Calculated properties

Within TM, the (11-20) HfTe surface (P-6m2) (9.2 Å slab) is found to have a vacuum work function of 3.66 eV.
Within BEEF-vdW, the (101) RhPd4Zn5 surface (P4/mmm) (11.9 Å slab) is found to have a vacuum work function of 4.48 eV.
Within optB88-vdW, a (101)-oriented slab of Mg2HfZn3 (t_film ≈ 12 Å, surface ∥ parent {310}_cubic, outermost Mg → In) is found to have a vacuum work function of 3.95 eV.
the (100) Ca6GaAl surface (I4/mmm) (5.2 Å slab) was studied in HISS, where its vacuum work function equals 2.87 eV.
Within PBEsol, a (010) film of Pd5Ag (about 12 Å thick) is found to have a vacuum work function of 5.21 eV.
Within r²SCAN, the (100) CaIrGa3 surface (I4mm) (6.3 Å slab) (remark: doubtful: the cell's symmetry or starting geometry may have kept it from a lower structure) is found to have a vacuum work function of 3.95 eV.
the (10-10) NiAs-type cobaltous sulfide surface (P63/mmc) (11.4 Å slab) was studied in r²SCAN, where its vacuum work function equals 5.28 eV. Measurements on CoS (P63/mmc) find a work function of 4.21 eV (powder, UPS).
Within HSE06, a (010)-oriented slab of Cu5Sb (~8 Å thick, outermost Sb replaced by Pb) is found to have a vacuum work function of 4.33 eV.
Within r²SCAN, the (100) surface of Ti6RuFe (I4/mmm) (8.5 Å film) is found to have a vacuum work function of 4.10 eV.
the (010) Hf2S3 surface (C2/m) (10.6 Å slab) was studied in r²SCAN, where its vacuum work function equals 3.92 eV.
Within PBEsol, the (001) HfAs surface (Cmcm) (4.4 Å slab) is found to have a vacuum work function of 4.22 eV.
the (100) BaSr3Pd surface (I4mm) (9.1 Å slab) was studied in r²SCAN, where its vacuum work function equals 2.52 eV.
the (110) MgFeIr2 surface (Fm-3m) (4.3 Å slab) was studied in PBEsol, where its vacuum work function equals 4.32 eV.
A (11-20) film of Sc4Pt2CuZn (about 9 Å thick ({110} on the underlying cubic axes)) was studied in HSE12s, where its vacuum work function equals 3.71 eV.
Within PBEsol, the (110) La4YAu5 surface (P4/mmm) (10.4 Å slab) is found to have a vacuum work function of 2.98 eV.
Within r2SCAN+SOC, the (001) surface of VW5Mo6 (Immm) (13.3 Å film) is found to have a vacuum work function of 4.70 eV.
Within rMS-RPBEl, a (100) film of Ta2NbAl2 (about 14 Å thick (on the ordered crystal's own axes)) is found to have a vacuum work function of 4.22 eV.
Within PBEsol, the (11-20) Fe2CoNi3 surface (P-3m1) (4.9 Å slab) is found to have a vacuum work function of 4.44 eV.
An atomically thin sheet of Sn3CuO4 was studied in LDA (remark: doubtful), where its vacuum work function equals 4.93 eV.
Within PBEsol, a (101)-oriented slab of NiAu2Zn3 (≈9-Å-thick layer, indices in the ordered crystal's lattice basis) is found to have a vacuum work function of 4.52 eV.
the (101) NbRu3Ge2 surface (P4/mmm) (8.6 Å slab) was studied in HSE06, where its vacuum work function equals 4.28 eV.
The (110) surface of CuGaGe (F-43m) (4.1 Å film) was studied in LDA, where its vacuum work function equals 4.64 eV.
Within optPBE-vdW, the (010) surface of Ti4Mo3 (Cm) (4.7 Å film) is found to have a vacuum work function of 3.70 eV.
the (10-10) LaCu3Ge2 surface (P63/mmc) (7.1 Å slab) was studied in HSE12, where its vacuum work function equals 3.54 eV.
the (001) Mg2PdAu8 surface (C2/m) (18.6 Å slab) was studied in r2SCAN+rVV10, where its vacuum work function equals 4.77 eV.
Within r²SCAN, the (001) surface of TiBi4 (C2/c) (4.5 Å film) is found to have a vacuum work function of 3.95 eV.
the (11-20) MgYbGa4 surface (P-6m2) (6.5 Å slab) was studied in HSE12s (remark: doubtful: the cells may differ in a second way, such as a distortion that only some of them made, so their differences needn't come from the stated change), where its vacuum work function equals 4.09 eV.
the (110) MgSc5Ir4 surface (P4/mmm) (8.9 Å slab) was studied in HSEsol, where its vacuum work function equals 4.03 eV.
the (010) WRh5 surface (Amm2) (6.8 Å slab) was studied in PBEsol, where its vacuum work function equals 4.55 eV.
A sheet of SnAsTe3 was studied in HSE06, where its vacuum work function equals 5.00 eV.
the (100) MgNi6In5 surface (C2/m) (6.5 Å slab) was studied in HSE06, where its vacuum work function equals 4.51 eV.
Within LDA, the (11-20) Y2SiSe surface (R-3m) (12.1 Å slab) is found to have a vacuum work function of 3.53 eV.